| formula | symmetry | case | theory | remark | result |
|---|---|---|---|---|---|
| Na2Li2MgZnTe4 | Cm | +2.4% uniaxial strain along [010] | r2SCAN+rVV10 | - | average electron effective mass 0.20 mₑ |
| Cu2Ag2Pt3 | C2/m | - | DFT-PBEsol | - | mean atomic volume 14.5 A^3/atom |
| Cu4KS3 | P4/mmm | -2% (001) biaxial strain | hybrid DFT (HSE06) | - | mean atomic volume 17.4 A^3/atom |
| Ga2Si2O7 | C2/m | -3.6% uniaxial deformation along [001], cell otherwise fixed | GLLB-SC | doubtful: the differences between the cells may be largely numerical noise or rounding | directionally averaged hole effective mass (harmonic mean) 1.791 mₑ |
| Ge2SSe | Pmn2_1 | +0.8% (010) biaxial strain | rev-vdW-DF2 | - | directionally averaged hole effective mass (harmonic mean) 0.341 mₑ; energy relative to the unstrained structure 0.717 meV per atom; average of the two in-plane principal stresses (tension taken as positive) 0.750 GPa |
| LiLuRhSb | F-43m | on the lattice of LiScRhSb | DFT (r2SCAN) | - | calculated lowest direct band-gap energy E_dir 1.294 eV |
| thoreaulite (SnTa2O6) | - | - | hybrid DFT (HSE06) | - | a 17.27 Å; unit-cell edge length b 4.866 Å; unit-cell edge length c 5.566 Å; ρ 8.188 g/cc; average distance from each atom to its closest neighbor 1.929 Å; β angle of the conventional unit cell 91.59 degrees |
| C6H6N4O2 | P-1 | +3% (001) biaxial strain | HISS | - | calculated energy band gap 4.72 eV |